With ωB97X-D3(BJ), we obtain for the reactant complex of the gas-phase ligand exchange SiH3N(CH3)2 + Zn(C2H5)2 → SiH2(CH2CH3)(N(CH3)2) + ZnH(C2H5) (singlet) an entropy relative to the separated reactants at 298 K and 1 bar of -176.1 J/(mol K), an internuclear distance R(N–Zn) of the additional bond between the two reactant fragments of 2.34 Å, a Mayer bond order (MBO) of the additional N–Zn bond linking the reactants of 0.16 and a sum of Hirshfeld atomic charges Σq over the fragment from reactant 1 of 0.13 e.

Calculations on a Ga atom (bonded to 4 O at 1.83 to 1.90 Å) in low-density amorphous structure of InGaZnO₄ at 5.24 grams per cubic centimetre (defect-free, quenched sample 7) with r2SCAN with semicore states (remark: such values missed their lab check; a learned potential made the glass) yield a gallium-71 quadrupolar coupling C_Q of -17.7 MHz.

Calculations on the reaction Mo(cht)(CO)3 → C10H7MoO3* + H* (by C-H scission; Mo(cht)(CO)3 = tricarbonyl(cycloheptatriene)molybdenum) on clean Ru(0001) surface (1.01 nm² cell, gas at 10 Pa) with transition-state theory on optB88-vdW//r2SCAN+rVV10 (remark: r2SCAN+rVV10 missed its lab check on sticking probabilities; assumes that the H is carried off; other bonds change too; the adsorbed molecule has a nearly broken bond) yield a log10 of the net rate per site in s⁻¹ at 150 °C, for this reaction in the absence of competing ones of 3.1, a log10 of the net rate per site in s⁻¹ at 250 °C, for this reaction in the absence of competing ones of 4.1, a log10 of the net rate per site in s⁻¹ at 350 °C, for this reaction in the absence of competing ones of 4.1 and a log10 of the net rate per site in s⁻¹ at 450 °C, for this reaction in the absence of competing ones of 4.1.

With harmonic transition-state theory on optB88-vdW//rev-vdW-DF2, we obtain for *CH₂NH → *CH₂ + *NH on the Al-terminated (100) facet of RuAl (remark: the same calculation in rev-vdW-DF2 missed its lab check on barriers) a log10 of the forward rate constant in s⁻¹ at 200 °C of 0.6, a log10 of the forward rate constant in s⁻¹ at 300 °C of 3.0, a log10 of the forward rate constant in s⁻¹ at 400 °C of 4.6, a log10(k_rev/s⁻¹) at 300 °C, per site at unit coverages of 2.8 and a log10 of the reaction probability per gas-surface collision at 300 °C of -0.1.

With rev-vdW-DF2, we obtain for BH(ads) on Rh(211) (1.07 nm² cell) a Φ at 20.6 adsorbates per nm² of 5.00 eV, an average QTAIM (Bader) charge per adsorbate at 20.6 nm⁻² of 0.13 e, a Φ at 22.5 adsorbates per nm² of 4.80 eV and an average QTAIM (Bader) charge per adsorbate at 22.5 nm⁻² of 0.11 e.

Calculations on the second intermediate (Int2) for HF₂⁻ attack on MoO₂(OH)-OMoO₂OH (a cluster representing MoO₃) leading to Mo–O bond rupture in water (3 further explicit waters, etchant at 1 mol/L, a path on which the metal first binds the new group; at this point: with the bond whole and a new group other than water on the metal) with B3LYP-D4/C-PCM yield a d(Mo–O) for the bond to the leaving group of 1.920 Å.

With RPBE-D3//r2SCAN+rVV10, we obtain for CO/m-HfO₂(1̄11), hydroxylated (terminal OH: 2.3 nm⁻², bridging OH: 2.3 nm⁻², H₂O: 2.3 nm⁻²) (coverage 0.76 per nm², intact) (remark: not checked against measurements) an adsorption energy (negative if bound) of -0.32 eV.

With transition-state theory on optB88-vdW//r2SCAN+rVV10, we obtain for the reaction PCl3 → PCl2* + Cl* (opening one of the surface's Si-Si bonds) on Si(110), with one H on each top Si atom (1.25 nm² cell, gas at 10 Pa) (remark: r2SCAN+rVV10 missed its lab check on sticking probabilities; the product can fall back, so it assumes a further step that takes 1 s; with estimated vibrations) a log10 of the net rate per site in s⁻¹ at 150 °C, for this reaction in the absence of competing ones of -20.6, a log10 of the net rate per site in s⁻¹ at 250 °C, for this reaction in the absence of competing ones of -16.7, a log10 of the net rate per site in s⁻¹ at 350 °C, for this reaction in the absence of competing ones of -14.4 and a log10 of the net rate per site in s⁻¹ at 450 °C, for this reaction in the absence of competing ones of -14.0.

Calculations on a slab model of the orthorhombic Pca21 Hf₀.₅Zr₀.₅O₂ (011) surface (free-standing, 8 cation layers) (polar axis c, Hf and Zr in alternate planes, at -3% biaxial strain, with 1 × (OH⁻ added on the positive face and H⁺ added on the negative face) per 35 Å² cell) with one-shot HSE06 on r2SCAN+rVV10 orbitals and geometries (remark: not checked against measurements; rough, as the bare film leaves this phase) yield an E_ads per charge pair put on the faces of the bare film by taking up H₂O (negative if favourable) of -0.384 eV.

With PBEsol ΔSCF on r2SCAN+rVV10 geometries, we obtain for a C atom (bonded to 3 H and N; one of 4 alike) of intact adsorbed Zr(NEtMe)4 on (0001)-oriented α-Al₂O₃ with its surface hydroxylated to 15.3 bridging OH per nm² (coverage 0.73 per nm²) (remark: not checked against measurements) a C 1s binding energy shift relative to C bonded to 3 H and N in gas-phase TEMAZ of -1.17 eV.

Calculations on a H–Fe defect pair (Hᵢ–Fe_Ga) in β-gallium(III) oxide [C2/m] (charge +1, at a 6-fold site of Ga, Cs symmetry, local vibrational mode: the 3rd highest of 3, a bend or wag of H across its bond to O) with r2SCAN meta-GGA yield a harmonic frequency shift on replacing the defect's hydrogen with deuterium of -368.7 cm⁻¹, a harmonic frequency ratio r = ω(H)/ω(D) for deuterium substitution of the defect's hydrogen of 1.383 and a harmonic wavenumber shift Δν for ¹⁸O-for-¹⁶O substitution at one oxygen atom 1.06 Å from the defect's hydrogen of -1.8 cm⁻¹.

Calculations on the gas-phase dissociative electron attachment e⁻ + SiHMe(OEt)2 → SiHMe(OEt)⁻ + OEt with CCSD(T)//ωB97X-D3(BJ) (remark: not checked against measurements; a structure keeps a stray imaginary mode) yield a minimum energy thermochemically required for the reaction at 0 K of 4.09 eV.

With LC-ωPBE-D3(BJ)/SMD//B3LYP-D4 with no outer waters, we obtain for the aqueous conversion of [Pb(C2H7NO)(H2O)4]²⁺ (distorted pentagonal pyramidal, singlet, ligand bound by 1 alcohol OH and 1 amine N, protonated at coordinated alcohol O) to [Pb(C2H7NO)(H2O)3]²⁺ (square pyramidal, singlet, ligand bound by 1 alcohol OH and 1 amine N, protonated at coordinated alcohol O) (balanced by liquid water; ligand, in any protonation state: ethanolamine) (remark: not checked against measurements) a standard Gibbs free energy change at 25 °C of -6.5 kJ/mol.

Calculations on the reaction N-H* + Ru(EtCp)2 → N-Ru(EtCp)* + EtCpH (Ru(EtCp)2 = bis(ethylcyclopentadienyl)ruthenium) at a full inhibitor layer of acetic acid (bound by AcOH + NH2* → C2H3O2* + NH3; 4.3 per nm²), less one molecule per cell, on a-Si₃N₄ with 4.3 NH₂/nm² and 4.3 NH/nm² (1.16 nm² cell) with HSE06-D3(BJ)//r2SCAN+rVV10 (remark: not checked against measurements; a spectator ligand has slipped on or left its metal; an unconfirmed saddle; its edge-sharing tetrahedra may be unusually reactive; one patch of a glass that a learned potential made; the slab has a lower form) yield a transition-state energy relative to the separated reactants of 2.49 eV, a transition-state energy relative to the adsorbed state of 3.47 eV and a ΔE‡ shift of the TS level by the inhibitor (inhibited − uninhibited, best site on each) of 0.82 eV.

With r2SCAN+rVV10, we obtain for a free-standing (110) film of 5 cation layers cut from zinc blende (F-43m) ZnO (indexed on a 4.5 × 4.5 × 4.5 Å cell, bare) (remark: this method missed its lab check) a cation interlayer relaxation Δd_1,2 vs. bulk (counted from the surface inward, top and bottom averaged) of -16.5 % and a cation interlayer relaxation Δd_2,3 vs. bulk (counted from the surface inward, top and bottom averaged) of 2.6 %.

Calculations on the gas-phase dissociative ionization e⁻ + FeCl(CO)4 → Fe(CO)4 + Cl⁺ + 2 e⁻ with r2SCAN-D4//ωB97X-D3(BJ) (remark: not checked against measurements; a ground state's spin is unsure) yield a minimum energy thermochemically required for the reaction at 0 K of 16.10 eV.